Calculated properties

- wurtzite Al0.75Sc0.25N doped with 16.7% La on the cation sites, (0001) layer biaxially strained by -3%, one Al28Sc12La8N48 quasirandom cell, no configurational averaging: PBEsol (remark: not checked against measurements) longitudinal sound speed along c at open circuit 7.76 km/s
- F interstitial in amorphous In-Ga-Zn-O (In:Ga:Zn = 2:2:1), site occupied as fluoride at defect charge -1, F shared by two In cations 2.13 and 2.16 Å away, electron chemical potential at the CBM, ½F2 reference state: r2SCAN (remark: a learned potential made the glass; not checked against measurements; one site in one model) formation energy (charge -1) -3.08 eV